Simulation summary

[a mean-field microkinetic model on r²SCAN+rVV10//rev-vdW-DF2 (worse than guessing on published processes)] molybdenum growth on Mo(110) by thermal ALD with sequential pulses of Mo((CH3)3CN)2Cl2 and N2O, doses: 10 Pa for 2 s then 100 Pa for 10 s, with 5 s purges (remark: this model missed its lab check; the model has no sink for the precursor's carbon, so any that stays limits growth; saturation is unsure, as dense layers rebuild the surface; no growth of Mo, with solid MoO2 favoured; that may be false, as this functional puts deposition too far uphill): net per-cycle Mo growth at 200 °C = 0.00 atoms/nm², net per-cycle Mo growth at 300 °C = 0.00 atoms/nm², net per-cycle Mo growth at 400 °C = 0.00 atoms/nm²
[a mean-field microkinetic model on RPBE//rev-vdW-DF2 (worse than guessing on published processes)] thermal ALD of MoSi2 on the Si-terminated (112) face of MoSi2 in its tetragonal structure (MoF6 pulse, then SiH4 pulse, then H2 pulse), doses: 10 Pa for 2 s then 100 Pa for 10 s then 100 Pa for 10 s, with 5 s purges (remark: this model missed its lab check; some by-products' volatility is assumed; saturation is unsure, as dense layers rebuild the surface; no growth of MoSi2; that may be false, as this functional puts deposition too far uphill; not yet steady): net per-cycle Mo growth at 100 °C = 0.00 atoms/nm², net per-cycle Si growth at 100 °C = 0.00 atoms/nm², net per-cycle Mo growth at 200 °C = 0.00 atoms/nm², net per-cycle Si growth at 200 °C = 0.00 atoms/nm², net per-cycle Mo growth at 300 °C = 0.00 atoms/nm², net per-cycle Si growth at 300 °C = -0.078 atoms/nm²
[a mean-field microkinetic model on RPBE//rev-vdW-DF2 (worse than guessing on published processes)] Mo3Si-on-Mo3Si(110) thermal ALD (Si-terminated starting surface, MoO2Cl2 pulse, then Si2Cl6 pulse, then H2 pulse), doses: 10 Pa for 2 s then 100 Pa for 10 s then 100 Pa for 10 s, with 5 s purges (remark: this model missed its lab check; some by-products' volatility is assumed; saturation is unsure, as dense layers rebuild the surface; no growth of Mo3Si, with solid SiO2 favoured; that may be false, as this functional puts deposition too far uphill; not yet steady): net per-cycle Mo growth at 300 °C = 0.035 atoms/nm², net per-cycle Si growth at 300 °C = 0.00 atoms/nm²